{"formula": "Fe3PdB2 (iron palladium boride)", "sg": "No. 42", "xc": "HISS", "density of states within about 0.2 eV of the Fermi level [states/eV per atom]": 0.270, "spin polarisation near the Fermi level [%]": -11.73, "largest spin moment on one atom [μB]": 3.258}
{"formula": "K2MgGeSe4", "sg": "No. 121", "case": "under biaxial strain of +2.4% in the (110) plane", "xc": "SevenNet-0 (machine-learned potential)", "volume [Å³/atom]": 29.1}
{"formula": "BaAuIn2Si (barium gold indium silicide)", "sg": "No. 107", "xc": "HSE06", "formation energy [eV/atom]": -0.49}
{"formula": "Sr2GeSe3", "sg": "P-3m1", "xc": "r2SCAN", "remark": "without LO-TO splitting", "highest zone-center phonon frequency [cm-1]": 187}
{"formula": "MgCd2Sn", "sg": "P4/mmm", "case": "on the lattice of MgAg2Sn", "xc": "r2SCAN", "mean distance to the nearest neighbour [Å]": 3.007, "mean distance from the Cd site to its 12 nearest neighbours [Å]": 3.015}
{"formula": "intermetallic Au3Ag2Sn", "sg": "No. 155", "xc": "PBEsol", "density of states within about 0.2 eV of the Fermi level [states/eV per atom]": 0.235, "Drude plasma energy (mean over directions) [eV]": 5.293, "Drude plasma energy (in the basal plane) [eV]": 5.444, "Drude plasma energy (along c) [eV]": 4.978, "resistivity times mean free path, ρλ (mean over directions) [10⁻¹⁶ Ω m²]": 16.45, "resistivity times mean free path, ρλ (in the basal plane) [10⁻¹⁶ Ω m²]": 14.84}
{"formula": "CsRbHOCl", "sg": "No. 1", "xc": "PBEsol", "remark": "doubtful", "hole mass (harmonic mean over directions) [m_e]": 1.957}
{"formula": "Ga7P4N3", "sg": "No. 160", "xc": "WC", "remark": "doubtful: it includes the strain energy of another functional's geometry", "formation energy [eV/atom]": -0.29}